Relaxed structures from a DFT study of the reaction OH* + EtOH → OEt* + H2O (surface group's replacement) on hydroxylated rutile SnO2(110), with 4.7 terminal OH and 4.7 bridging OH per nm²

They can include metastable forms and reference structures, such as a clean host or a free molecule. Learned potentials proposed many of the starting structures, and made any amorphous part.

A slab (C2H30O109Sn48), relaxed in r2SCAN+rVV10 with the first 90 atoms held:
189
Lattice="11.7086 0 0 4.0184 10.9974 0 0 0 32.5" pbc="T T F"
H 0.828 0.143 6.004
H 3.453 1.976 6.006
H 6.062 3.806 6
H 8.692 5.643 6.003
H 11.317 7.475 6.007
H 13.927 9.304 6.001
O 2.922 1.295 6.444
O 5.537 3.125 6.444
O 8.164 4.962 6.444
O 10.786 6.794 6.445
O 13.402 8.622 6.445
O 4.319 10.459 6.444
H 6.565 1.755 6.693
H 9.187 3.588 6.692
H 11.807 5.422 6.694
H 2.718 7.256 6.695
H 5.341 9.089 6.694
H 7.963 10.921 6.693
O 7.095 1.01 7.107
O 9.716 2.843 7.107
O 12.337 4.676 7.109
O 3.249 6.51 7.108
O 5.871 8.343 7.108
O 8.492 10.176 7.108
O 9.669 0.12 8.24
O 12.29 1.953 8.241
O 3.202 3.786 8.242
O 5.824 5.619 8.24
O 8.445 7.452 8.241
O 11.066 9.284 8.242
Sn 2.659 1.777 8.392
Sn 5.279 3.61 8.392
Sn 7.901 5.443 8.391
Sn 10.522 7.275 8.392
Sn 13.143 9.109 8.392
Sn 4.056 10.942 8.392
Sn 8.5 1.793 8.464
Sn 11.122 3.626 8.466
Sn 2.034 5.459 8.466
Sn 4.655 7.292 8.465
Sn 7.277 9.125 8.466
Sn 9.898 10.958 8.466
O 4.719 1.633 8.638
O 7.339 3.466 8.635
O 9.961 5.299 8.638
O 12.582 7.132 8.639
O 3.494 8.965 8.635
O 6.116 10.798 8.637
O 7.262 0.776 9.745
O 9.883 2.609 9.745
O 12.504 4.442 9.746
O 3.417 6.274 9.745
O 6.038 8.107 9.745
O 8.659 9.94 9.746
O 11.658 0.071 10.449
O 2.571 1.904 10.45
O 5.192 3.738 10.449
O 7.813 5.571 10.449
O 10.434 7.403 10.45
O 13.055 9.236 10.45
Sn 1.314 0.911 11.747
O 5.114 1.058 11.712
Sn 3.936 2.744 11.747
O 7.735 2.891 11.712
Sn 6.556 4.577 11.747
O 10.356 4.724 11.713
Sn 9.178 6.41 11.747
O 12.977 6.557 11.713
Sn 11.799 8.243 11.747
O 3.89 8.39 11.713
Sn 14.42 10.076 11.748
O 6.511 10.223 11.714
Sn 7.173 0.905 11.802
Sn 9.794 2.737 11.802
Sn 12.415 4.57 11.802
Sn 3.328 6.403 11.802
Sn 5.949 8.236 11.802
Sn 8.57 10.069 11.803
O 9.226 0.759 11.857
O 11.847 2.592 11.857
O 2.76 4.425 11.858
O 5.381 6.258 11.858
O 8.002 8.091 11.858
O 10.623 9.924 11.857
O 2.657 1.782 13.054
O 5.278 3.615 13.054
O 7.899 5.448 13.054
O 10.52 7.281 13.055
O 13.141 9.114 13.055
O 4.054 10.947 13.054
O 7.12 0.973 13.849
O 9.743 2.81 13.847
O 12.363 4.642 13.847
O 3.278 6.477 13.846
O 5.9 8.31 13.85
O 8.521 10.141 13.852
O 9.645 0.165 15.047
O 12.263 1.998 15.041
O 3.173 3.83 15.043
O 5.797 5.666 15.044
O 8.418 7.496 15.042
O 11.036 9.329 15.049
Sn 11.697 0.02 15.102
Sn 8.465 1.846 15.15
Sn 2.607 1.852 15.101
Sn 5.227 3.687 15.097
Sn 7.85 5.519 15.1
Sn 13.707 5.511 15.149
Sn 10.469 7.351 15.1
Sn 13.091 9.186 15.097
Sn 5.84 0.012 15.167
O 4.665 1.699 15.185
O 7.287 3.533 15.191
Sn 11.087 3.679 15.155
O 9.908 5.364 15.19
O 12.528 7.198 15.191
Sn 4.623 7.348 15.154
O 3.443 9.032 15.19
Sn 7.245 9.178 15.158
O 6.064 10.862 15.195
O 7.221 0.846 16.447
O 9.834 2.681 16.45
O 3.363 6.349 16.443
O 12.452 4.519 16.452
O 5.988 8.19 16.459
O 8.597 10.011 16.469
O 5.135 3.819 17.147
O 11.62 0.146 17.164
O 2.513 1.971 17.158
O 7.762 5.657 17.156
O 10.376 7.476 17.158
O 13.005 9.309 17.152
O 5.066 1.127 18.201
O 7.689 2.956 18.249
O 3.834 8.452 18.249
O 10.304 4.787 18.267
O 12.929 6.621 18.271
O 6.458 10.274 18.346
Sn 3.905 2.791 18.429
Sn 6.523 4.622 18.425
Sn 9.142 6.462 18.444
Sn 11.765 8.293 18.429
Sn 14.384 10.128 18.427
Sn 1.286 0.964 18.456
Sn 7.119 0.98 18.501
Sn 9.744 2.809 18.506
Sn 12.365 4.641 18.51
Sn 3.277 6.471 18.492
Sn 5.896 8.298 18.517
Sn 8.526 10.151 18.54
O 5.352 6.292 18.639
O 10.604 9.964 18.646
O 9.197 0.803 18.66
O 11.82 2.634 18.669
O 2.733 4.468 18.657
O 7.971 8.138 18.711
O 2.7 1.75 19.794
O 5.313 3.574 19.783
O 7.926 5.398 19.789
O 10.56 7.238 19.792
O 13.17 9.079 19.79
O 4.065 10.914 19.803
H 3.267 1.016 20.206
H 5.851 2.82 20.187
H 8.457 4.65 20.201
H 11.091 6.489 20.201
H 13.697 8.339 20.205
H 4.565 10.169 20.233
O 6.822 1.457 20.441
O 3.056 6.967 20.45
O 8.394 10.796 20.441
O 9.477 3.293 20.455
O 12.102 5.124 20.458
O 5.483 8.633 20.483
H 4.797 7.994 20.75
H 6.182 0.817 20.801
H 8.96 2.609 20.903
H 11.568 4.444 20.894
H 2.572 6.277 20.924
H 8.057 10.189 21.149
H 6.546 9.006 21.792
H 7.799 6.824 21.914
H 9.293 7.763 21.994
O 7.2 9.441 22.381
C 8.468 7.365 22.587
H 8.873 6.651 23.308
C 7.731 8.482 23.294
H 6.919 8.081 23.913
H 8.402 9.036 23.953

A slab (C2H30O109Sn48), relaxed in r2SCAN+rVV10 with the first 90 atoms held:
189
Lattice="11.7086 0 0 4.0184 10.9974 0 0 0 32.5" pbc="T T F"
H 0.828 0.143 6.004
H 3.453 1.976 6.006
H 6.062 3.806 6
H 8.692 5.643 6.003
H 11.317 7.475 6.007
H 13.927 9.304 6.001
O 2.922 1.295 6.444
O 5.537 3.125 6.444
O 8.164 4.962 6.444
O 10.786 6.794 6.445
O 13.402 8.622 6.445
O 4.319 10.459 6.444
H 6.565 1.755 6.693
H 9.187 3.588 6.692
H 11.807 5.422 6.694
H 2.718 7.256 6.695
H 5.341 9.089 6.694
H 7.963 10.921 6.693
O 7.095 1.01 7.107
O 9.716 2.843 7.107
O 12.337 4.676 7.109
O 3.249 6.51 7.108
O 5.871 8.343 7.108
O 8.492 10.176 7.108
O 9.669 0.12 8.24
O 12.29 1.953 8.241
O 3.202 3.786 8.242
O 5.824 5.619 8.24
O 8.445 7.452 8.241
O 11.066 9.284 8.242
Sn 2.659 1.777 8.392
Sn 5.279 3.61 8.392
Sn 7.901 5.443 8.391
Sn 10.522 7.275 8.392
Sn 13.143 9.109 8.392
Sn 4.056 10.942 8.392
Sn 8.5 1.793 8.464
Sn 11.122 3.626 8.466
Sn 2.034 5.459 8.466
Sn 4.655 7.292 8.465
Sn 7.277 9.125 8.466
Sn 9.898 10.958 8.466
O 4.719 1.633 8.638
O 7.339 3.466 8.635
O 9.961 5.299 8.638
O 12.582 7.132 8.639
O 3.494 8.965 8.635
O 6.116 10.798 8.637
O 7.262 0.776 9.745
O 9.883 2.609 9.745
O 12.504 4.442 9.746
O 3.417 6.274 9.745
O 6.038 8.107 9.745
O 8.659 9.94 9.746
O 11.658 0.071 10.449
O 2.571 1.904 10.45
O 5.192 3.738 10.449
O 7.813 5.571 10.449
O 10.434 7.403 10.45
O 13.055 9.236 10.45
Sn 1.314 0.911 11.747
O 5.114 1.058 11.712
Sn 3.936 2.744 11.747
O 7.735 2.891 11.712
Sn 6.556 4.577 11.747
O 10.356 4.724 11.713
Sn 9.178 6.41 11.747
O 12.977 6.557 11.713
Sn 11.799 8.243 11.747
O 3.89 8.39 11.713
Sn 14.42 10.076 11.748
O 6.511 10.223 11.714
Sn 7.173 0.905 11.802
Sn 9.794 2.737 11.802
Sn 12.415 4.57 11.802
Sn 3.328 6.403 11.802
Sn 5.949 8.236 11.802
Sn 8.57 10.069 11.803
O 9.226 0.759 11.857
O 11.847 2.592 11.857
O 2.76 4.425 11.858
O 5.381 6.258 11.858
O 8.002 8.091 11.858
O 10.623 9.924 11.857
O 2.657 1.782 13.054
O 5.278 3.615 13.054
O 7.899 5.448 13.054
O 10.52 7.281 13.055
O 13.141 9.114 13.055
O 4.054 10.947 13.054
O 7.122 0.973 13.848
O 9.745 2.809 13.847
O 12.363 4.641 13.848
O 3.278 6.475 13.846
O 5.9 8.309 13.848
O 8.521 10.141 13.85
O 9.645 0.165 15.048
O 12.263 1.997 15.044
O 3.173 3.83 15.044
O 5.797 5.666 15.044
O 8.418 7.496 15.043
O 11.037 9.329 15.049
Sn 11.697 0.02 15.102
Sn 2.607 1.851 15.102
Sn 5.228 3.686 15.097
Sn 7.851 5.519 15.1
Sn 13.706 5.511 15.15
Sn 10.47 7.35 15.101
Sn 13.091 9.185 15.098
Sn 5.842 0.013 15.164
O 4.665 1.699 15.184
Sn 8.466 1.846 15.151
O 7.288 3.533 15.19
Sn 11.087 3.678 15.156
O 9.909 5.364 15.188
O 12.529 7.197 15.19
Sn 4.622 7.347 15.152
O 3.443 9.031 15.19
Sn 7.245 9.178 15.156
O 6.064 10.863 15.195
O 7.22 0.847 16.447
O 3.362 6.35 16.444
O 9.834 2.682 16.452
O 12.452 4.519 16.454
O 5.984 8.191 16.454
O 8.598 10.015 16.462
O 5.136 3.815 17.148
O 11.618 0.144 17.165
O 2.514 1.972 17.16
O 7.766 5.651 17.156
O 10.382 7.471 17.158
O 13.008 9.305 17.153
O 5.066 1.128 18.206
O 7.689 2.954 18.255
O 10.304 4.787 18.271
O 12.931 6.618 18.276
O 3.836 8.451 18.258
O 6.459 10.276 18.336
Sn 3.907 2.789 18.432
Sn 6.524 4.622 18.424
Sn 9.142 6.464 18.447
Sn 11.766 8.29 18.432
Sn 14.385 10.126 18.429
Sn 1.285 0.961 18.452
Sn 7.12 0.978 18.501
Sn 9.744 2.81 18.51
Sn 12.365 4.641 18.513
Sn 3.279 6.469 18.494
Sn 5.897 8.298 18.51
Sn 8.528 10.15 18.53
O 5.352 6.29 18.633
O 10.608 9.963 18.638
O 9.2 0.802 18.664
O 11.821 2.632 18.67
O 2.734 4.465 18.66
O 7.971 8.139 18.671
O 2.698 1.742 19.799
O 5.315 3.573 19.786
O 7.919 5.407 19.79
O 10.557 7.241 19.795
O 13.171 9.077 19.793
O 4.072 10.908 19.806
H 3.243 1.006 20.221
H 5.852 2.817 20.186
H 8.448 4.664 20.209
H 11.086 6.493 20.206
H 13.699 8.337 20.207
H 4.58 10.169 20.235
O 6.817 1.45 20.443
O 8.39 10.757 20.443
O 9.48 3.294 20.46
O 12.103 5.117 20.463
O 3.06 6.962 20.452
O 5.523 8.617 20.487
H 4.825 7.989 20.749
H 6.178 0.806 20.796
H 8.964 2.609 20.908
H 11.566 4.436 20.893
H 2.57 6.274 20.923
H 8.229 10.019 21.078
H 6.959 8.416 21.505
O 7.859 8.569 21.859
H 9.059 6.222 22.372
H 7.317 5.992 22.555
C 8.2 6.45 23.006
C 8.024 7.951 23.13
H 8.911 8.406 23.576
H 7.172 8.188 23.779
H 8.361 5.999 23.987

A slab (C2H30O109Sn48), relaxed in r2SCAN+rVV10 with the first 90 atoms held:
189
Lattice="11.7086 0 0 4.0184 10.9974 0 0 0 32.5" pbc="T T F"
H 0.828 0.143 6.003
H 3.453 1.976 6.006
H 6.062 3.806 6
H 8.692 5.643 6.003
H 11.317 7.475 6.007
H 13.927 9.304 6.001
O 2.922 1.295 6.444
O 5.537 3.125 6.444
O 8.164 4.962 6.444
O 10.786 6.794 6.445
O 13.402 8.622 6.445
O 4.319 10.459 6.444
H 6.565 1.755 6.693
H 9.187 3.588 6.692
H 11.807 5.422 6.694
H 2.718 7.256 6.695
H 5.341 9.089 6.694
H 7.963 10.921 6.693
O 7.095 1.01 7.107
O 9.716 2.843 7.107
O 12.337 4.676 7.109
O 3.249 6.51 7.108
O 5.871 8.343 7.108
O 8.492 10.176 7.108
O 9.669 0.12 8.24
O 12.29 1.953 8.241
O 3.202 3.786 8.242
O 5.824 5.618 8.24
O 8.445 7.452 8.241
O 11.066 9.284 8.242
Sn 2.659 1.777 8.392
Sn 5.279 3.61 8.392
Sn 7.901 5.443 8.391
Sn 10.522 7.275 8.392
Sn 13.143 9.109 8.392
Sn 4.056 10.942 8.392
Sn 8.5 1.793 8.464
Sn 11.122 3.626 8.466
Sn 2.034 5.459 8.466
Sn 4.655 7.292 8.465
Sn 7.277 9.125 8.466
Sn 9.898 10.958 8.466
O 4.719 1.633 8.638
O 7.339 3.466 8.635
O 9.961 5.299 8.638
O 12.582 7.132 8.638
O 3.494 8.965 8.635
O 6.116 10.798 8.637
O 7.262 0.776 9.745
O 9.883 2.609 9.745
O 12.504 4.442 9.746
O 3.417 6.274 9.746
O 6.038 8.107 9.745
O 8.659 9.94 9.746
O 11.658 0.071 10.449
O 5.192 3.738 10.449
O 7.813 5.57 10.449
O 2.571 1.904 10.45
O 10.434 7.403 10.45
O 13.056 9.236 10.45
Sn 1.314 0.911 11.747
O 5.114 1.058 11.712
Sn 3.936 2.744 11.747
O 7.735 2.891 11.712
Sn 6.556 4.577 11.747
O 10.356 4.724 11.713
Sn 9.178 6.41 11.747
O 12.977 6.557 11.713
Sn 11.799 8.243 11.747
O 3.89 8.39 11.713
Sn 14.42 10.076 11.748
O 6.511 10.223 11.714
Sn 7.173 0.904 11.802
Sn 9.794 2.737 11.802
Sn 12.415 4.57 11.802
Sn 3.328 6.403 11.802
Sn 5.949 8.236 11.802
Sn 8.57 10.069 11.802
O 9.226 0.759 11.857
O 11.847 2.592 11.857
O 2.76 4.425 11.858
O 5.381 6.258 11.858
O 8.002 8.091 11.858
O 10.623 9.924 11.857
O 2.657 1.782 13.054
O 5.278 3.615 13.054
O 7.899 5.448 13.054
O 10.52 7.28 13.054
O 13.141 9.114 13.054
O 4.054 10.947 13.054
O 7.121 0.973 13.848
O 9.744 2.81 13.847
O 12.363 4.642 13.847
O 3.278 6.477 13.847
O 5.9 8.309 13.849
O 8.522 10.141 13.851
O 9.645 0.165 15.045
O 12.263 1.998 15.041
O 3.173 3.83 15.043
O 5.797 5.666 15.042
O 8.418 7.496 15.042
O 11.037 9.329 15.047
Sn 11.697 0.02 15.103
Sn 8.466 1.846 15.15
Sn 2.607 1.852 15.101
Sn 5.227 3.686 15.098
Sn 7.85 5.519 15.099
Sn 13.707 5.511 15.15
Sn 10.47 7.351 15.099
Sn 13.091 9.185 15.098
Sn 5.841 0.013 15.166
O 4.665 1.699 15.184
O 7.287 3.533 15.19
Sn 11.087 3.679 15.155
O 9.908 5.364 15.19
O 12.529 7.198 15.19
Sn 4.623 7.347 15.155
O 3.443 9.032 15.19
Sn 7.244 9.178 15.156
O 6.064 10.863 15.195
O 7.222 0.846 16.447
O 3.362 6.35 16.445
O 9.835 2.68 16.45
O 12.452 4.519 16.453
O 5.988 8.188 16.458
O 8.599 10.01 16.465
O 5.135 3.82 17.148
O 11.618 0.147 17.164
O 2.513 1.974 17.157
O 7.76 5.655 17.156
O 10.378 7.476 17.156
O 13.006 9.308 17.152
O 5.068 1.13 18.196
O 7.689 2.957 18.252
O 10.304 4.786 18.264
O 12.928 6.621 18.273
O 3.835 8.452 18.253
O 6.457 10.274 18.332
Sn 3.905 2.791 18.43
Sn 6.523 4.623 18.428
Sn 9.142 6.461 18.437
Sn 11.765 8.293 18.431
Sn 14.384 10.127 18.429
Sn 1.286 0.963 18.454
Sn 7.118 0.981 18.502
Sn 9.744 2.809 18.507
Sn 12.365 4.642 18.511
Sn 3.277 6.472 18.495
Sn 5.896 8.299 18.516
Sn 8.525 10.154 18.533
O 5.352 6.292 18.639
O 10.604 9.964 18.644
O 9.198 0.803 18.662
O 11.821 2.634 18.669
O 2.733 4.468 18.659
O 7.973 8.138 18.707
O 2.701 1.744 19.793
O 5.313 3.573 19.784
O 7.928 5.403 19.791
O 10.554 7.238 19.791
O 13.168 9.079 19.792
O 4.069 10.912 19.804
H 3.262 1.005 20.207
H 5.85 2.819 20.189
H 8.459 4.652 20.201
H 11.086 6.49 20.203
H 13.697 8.339 20.207
H 4.573 10.17 20.235
O 6.816 1.454 20.441
O 8.382 10.785 20.435
O 9.479 3.298 20.456
O 12.097 5.126 20.459
O 3.055 6.972 20.45
O 5.504 8.637 20.486
H 6.175 0.815 20.8
H 4.818 8.003 20.76
H 8.966 2.615 20.908
H 11.564 4.446 20.894
H 2.575 6.283 20.93
H 8.121 10.102 21.114
H 8.415 7.245 21.587
H 6.758 8.755 21.698
H 10.209 8.911 22.058
O 7.55 9.028 22.209
C 8.365 7.883 22.476
C 9.743 8.354 22.873
H 10.382 7.501 23.109
H 7.91 7.299 23.284
H 9.689 8.999 23.752

A slab (C2H28O108Sn48), relaxed in r2SCAN+rVV10 with the first 90 atoms held:
186
Lattice="11.7086 0 0 4.0184 10.9974 0 0 0 32.5" pbc="T T F"
H 0.828 0.143 6.004
H 3.453 1.976 6.006
H 6.062 3.806 6
H 8.692 5.643 6.003
H 11.317 7.475 6.007
H 13.927 9.304 6.001
O 2.922 1.295 6.444
O 5.537 3.125 6.444
O 8.164 4.962 6.444
O 10.786 6.794 6.445
O 13.402 8.622 6.445
O 4.319 10.459 6.444
H 6.565 1.755 6.693
H 9.187 3.588 6.692
H 11.807 5.422 6.694
H 2.718 7.256 6.695
H 5.341 9.089 6.694
H 7.963 10.921 6.693
O 7.095 1.01 7.107
O 9.716 2.843 7.107
O 12.337 4.676 7.109
O 3.249 6.51 7.108
O 5.871 8.343 7.108
O 8.492 10.176 7.108
O 9.669 0.12 8.24
O 12.29 1.953 8.241
O 3.202 3.786 8.242
O 5.824 5.619 8.24
O 8.445 7.452 8.241
O 11.066 9.284 8.242
Sn 2.659 1.777 8.392
Sn 5.279 3.61 8.392
Sn 7.901 5.443 8.391
Sn 10.522 7.275 8.392
Sn 13.143 9.109 8.392
Sn 4.056 10.942 8.392
Sn 8.5 1.793 8.464
Sn 11.122 3.626 8.466
Sn 2.034 5.459 8.466
Sn 4.655 7.292 8.465
Sn 7.277 9.125 8.466
Sn 9.898 10.958 8.466
O 4.719 1.633 8.638
O 7.339 3.466 8.635
O 9.961 5.299 8.638
O 12.582 7.132 8.639
O 3.494 8.965 8.635
O 6.116 10.798 8.637
O 7.262 0.776 9.745
O 9.883 2.609 9.745
O 12.504 4.442 9.746
O 3.417 6.274 9.745
O 6.038 8.107 9.745
O 8.659 9.94 9.746
O 11.658 0.071 10.449
O 2.571 1.904 10.45
O 5.192 3.738 10.449
O 7.813 5.571 10.449
O 10.434 7.403 10.45
O 13.055 9.236 10.45
Sn 1.314 0.911 11.747
O 5.114 1.058 11.712
Sn 3.936 2.744 11.747
O 7.735 2.891 11.712
Sn 6.556 4.577 11.747
O 10.356 4.724 11.713
Sn 9.178 6.41 11.747
O 12.977 6.557 11.713
Sn 11.799 8.243 11.747
O 3.89 8.39 11.713
Sn 14.42 10.076 11.748
O 6.511 10.223 11.714
Sn 7.173 0.905 11.802
Sn 9.794 2.737 11.802
Sn 12.415 4.57 11.802
Sn 3.328 6.403 11.802
Sn 5.949 8.236 11.802
Sn 8.57 10.069 11.803
O 9.226 0.759 11.857
O 11.847 2.592 11.857
O 2.76 4.425 11.858
O 5.381 6.258 11.858
O 8.002 8.091 11.858
O 10.623 9.924 11.857
O 2.657 1.782 13.054
O 5.278 3.615 13.054
O 7.899 5.448 13.054
O 10.52 7.281 13.055
O 13.141 9.114 13.055
O 4.054 10.947 13.054
O 7.123 0.977 13.847
O 9.742 2.809 13.847
O 12.366 4.643 13.847
O 3.277 6.475 13.849
O 5.899 8.308 13.849
O 8.519 10.14 13.848
O 9.642 0.165 15.042
O 12.261 1.996 15.044
O 3.176 3.833 15.045
O 5.796 5.663 15.043
O 8.417 7.496 15.045
O 11.04 9.33 15.044
Sn 11.694 0.019 15.102
Sn 2.606 1.854 15.099
Sn 5.229 3.686 15.1
Sn 7.849 5.518 15.1
Sn 10.47 7.352 15.099
Sn 13.093 9.184 15.101
Sn 5.845 0.014 15.152
O 4.666 1.699 15.189
Sn 8.466 1.846 15.155
O 7.287 3.531 15.19
Sn 11.086 3.678 15.151
O 9.908 5.365 15.191
Sn 13.709 5.514 15.158
O 12.53 7.198 15.187
Sn 4.621 7.344 15.154
O 3.443 9.03 15.193
Sn 7.24 9.178 15.157
O 6.062 10.864 15.188
O 12.452 4.512 16.447
O 8.611 10.015 16.449
O 7.211 0.85 16.452
O 9.831 2.684 16.452
O 3.366 6.358 16.458
O 5.984 8.177 16.454
O 11.601 0.143 17.162
O 2.519 1.982 17.152
O 5.141 3.816 17.157
O 7.758 5.643 17.157
O 10.383 7.479 17.153
O 13.011 9.31 17.159
O 12.916 6.616 18.239
O 6.456 10.287 18.229
O 5.066 1.125 18.263
O 7.683 2.954 18.269
O 10.306 4.785 18.266
O 3.849 8.454 18.311
Sn 1.283 0.959 18.432
Sn 3.901 2.795 18.433
Sn 6.522 4.628 18.439
Sn 9.147 6.458 18.43
Sn 11.765 8.294 18.434
Sn 14.386 10.123 18.449
Sn 7.123 0.977 18.509
Sn 9.744 2.808 18.51
Sn 12.365 4.641 18.5
Sn 3.27 6.477 18.519
Sn 5.907 8.308 18.512
Sn 8.517 10.144 18.503
O 7.987 8.13 18.647
O 9.2 0.8 18.668
O 11.821 2.633 18.661
O 2.732 4.465 18.651
O 5.351 6.302 18.678
O 10.594 9.968 18.665
O 2.689 1.742 19.789
O 5.305 3.579 19.796
O 7.931 5.412 19.796
O 10.549 7.242 19.793
O 13.168 9.068 19.797
O 4.087 10.913 19.804
H 3.228 0.99 20.19
H 5.833 2.833 20.21
H 8.462 4.665 20.206
H 11.08 6.498 20.205
H 13.69 8.303 20.202
H 4.613 10.185 20.241
O 8.213 10.611 20.447
O 6.868 1.46 20.46
O 9.483 3.291 20.458
O 12.119 5.126 20.452
O 2.903 6.912 20.456
O 5.769 8.864 20.454
H 2.303 6.242 20.819
H 7.555 9.979 20.784
H 6.36 0.773 20.913
H 8.947 2.612 20.893
H 11.605 4.441 20.903
H 5.212 7.034 21.283
C 5.8 7.919 21.535
H 6.839 7.605 21.699
H 4.187 8.852 22.603
C 5.232 8.581 22.769
H 5.792 9.485 23.021
H 5.276 7.901 23.621

A slab (C2H28O108Sn48), relaxed in r2SCAN+rVV10 with the first 90 atoms held:
186
Lattice="11.7086 0 0 4.0184 10.9974 0 0 0 32.5" pbc="T T F"
H 0.828 0.143 6.004
H 3.453 1.976 6.006
H 6.062 3.806 6
H 8.692 5.643 6.003
H 11.317 7.475 6.007
H 13.927 9.304 6.001
O 2.922 1.295 6.444
O 5.537 3.125 6.444
O 8.164 4.962 6.444
O 10.786 6.794 6.445
O 13.402 8.622 6.445
O 4.319 10.459 6.444
H 6.565 1.755 6.693
H 9.187 3.588 6.692
H 11.807 5.422 6.694
H 2.718 7.256 6.695
H 5.341 9.089 6.694
H 7.963 10.921 6.693
O 7.095 1.01 7.107
O 9.716 2.843 7.107
O 12.337 4.676 7.109
O 3.249 6.51 7.108
O 5.871 8.343 7.108
O 8.492 10.176 7.108
O 9.669 0.12 8.24
O 12.29 1.953 8.241
O 3.202 3.786 8.242
O 5.824 5.619 8.24
O 8.445 7.452 8.241
O 11.066 9.284 8.242
Sn 2.659 1.777 8.392
Sn 5.279 3.61 8.392
Sn 7.901 5.443 8.391
Sn 10.522 7.275 8.392
Sn 13.143 9.109 8.392
Sn 4.056 10.942 8.392
Sn 8.5 1.793 8.464
Sn 11.122 3.626 8.466
Sn 2.034 5.459 8.466
Sn 4.655 7.292 8.465
Sn 7.277 9.125 8.466
Sn 9.898 10.958 8.466
O 4.719 1.633 8.638
O 7.339 3.466 8.635
O 9.961 5.299 8.638
O 12.582 7.132 8.639
O 3.494 8.965 8.635
O 6.116 10.798 8.637
O 7.262 0.776 9.745
O 9.883 2.609 9.745
O 12.504 4.442 9.746
O 3.417 6.274 9.745
O 6.038 8.107 9.745
O 8.659 9.94 9.746
O 11.658 0.071 10.449
O 2.571 1.904 10.45
O 5.192 3.738 10.449
O 7.813 5.571 10.449
O 10.434 7.403 10.45
O 13.055 9.236 10.45
Sn 1.314 0.911 11.747
O 5.114 1.058 11.712
Sn 3.936 2.744 11.747
O 7.735 2.891 11.712
Sn 6.556 4.577 11.747
O 10.356 4.724 11.713
Sn 9.178 6.41 11.747
O 12.977 6.557 11.713
Sn 11.799 8.243 11.747
O 3.89 8.39 11.713
Sn 14.42 10.076 11.748
O 6.511 10.223 11.714
Sn 7.173 0.905 11.802
Sn 9.794 2.737 11.802
Sn 12.415 4.57 11.802
Sn 3.328 6.403 11.802
Sn 5.949 8.236 11.802
Sn 8.57 10.069 11.803
O 9.226 0.759 11.857
O 11.847 2.592 11.857
O 2.76 4.425 11.858
O 5.381 6.258 11.858
O 8.002 8.091 11.858
O 10.623 9.924 11.857
O 2.657 1.782 13.054
O 5.278 3.615 13.054
O 7.899 5.448 13.054
O 10.52 7.281 13.055
O 13.141 9.114 13.055
O 4.054 10.947 13.054
O 7.123 0.977 13.847
O 9.742 2.81 13.847
O 12.366 4.643 13.847
O 3.278 6.475 13.849
O 5.898 8.308 13.849
O 8.519 10.14 13.848
O 9.642 0.165 15.042
O 12.261 1.996 15.043
O 3.175 3.832 15.045
O 5.796 5.663 15.043
O 8.417 7.496 15.045
O 11.04 9.33 15.044
Sn 11.694 0.019 15.103
Sn 2.606 1.853 15.099
Sn 5.228 3.686 15.1
Sn 7.849 5.518 15.099
Sn 10.47 7.352 15.099
Sn 13.093 9.185 15.101
Sn 5.845 0.014 15.152
O 4.666 1.7 15.189
Sn 8.466 1.846 15.154
O 7.287 3.532 15.19
Sn 11.086 3.678 15.151
O 9.908 5.365 15.191
Sn 13.709 5.514 15.157
O 12.53 7.198 15.187
Sn 4.622 7.344 15.157
O 3.443 9.03 15.193
Sn 7.24 9.177 15.157
O 6.062 10.863 15.189
O 12.452 4.511 16.446
O 8.61 10.015 16.448
O 7.212 0.85 16.451
O 9.831 2.684 16.452
O 3.366 6.356 16.458
O 5.984 8.18 16.457
O 11.602 0.144 17.162
O 2.517 1.98 17.153
O 5.14 3.817 17.156
O 7.758 5.644 17.157
O 10.382 7.48 17.153
O 13.011 9.311 17.158
O 12.914 6.616 18.237
O 6.458 10.287 18.242
O 5.065 1.126 18.255
O 7.683 2.954 18.266
O 10.304 4.785 18.265
O 3.848 8.454 18.302
Sn 1.282 0.96 18.435
Sn 3.901 2.795 18.432
Sn 6.521 4.628 18.437
Sn 9.147 6.459 18.429
Sn 11.765 8.293 18.434
Sn 14.386 10.123 18.449
Sn 7.122 0.977 18.508
Sn 9.744 2.808 18.509
Sn 12.364 4.641 18.499
Sn 3.27 6.478 18.518
Sn 5.904 8.31 18.519
Sn 8.518 10.145 18.501
O 9.199 0.801 18.669
O 11.82 2.634 18.663
O 2.731 4.465 18.651
O 5.352 6.303 18.678
O 7.985 8.132 18.653
O 10.595 9.967 18.66
O 2.69 1.743 19.79
O 5.306 3.578 19.795
O 7.929 5.413 19.796
O 10.547 7.241 19.793
O 13.168 9.066 19.796
O 4.09 10.908 19.803
H 3.23 0.993 20.192
H 5.836 2.83 20.206
H 8.46 4.664 20.206
H 11.079 6.496 20.203
H 13.692 8.301 20.201
H 4.622 10.175 20.23
O 8.247 10.634 20.445
O 6.858 1.46 20.457
O 9.48 3.295 20.457
O 12.114 5.131 20.451
O 2.906 6.914 20.454
O 5.738 8.859 20.461
H 2.306 6.244 20.817
H 7.642 9.981 20.83
H 6.331 0.778 20.897
H 8.95 2.614 20.895
H 11.601 4.446 20.902
H 5.482 6.917 21.182
C 5.706 7.921 21.55
H 7.847 7.656 21.643
H 4.877 8.207 22.205
C 7.019 7.934 22.301
H 7.222 8.922 22.724
H 6.99 7.218 23.125
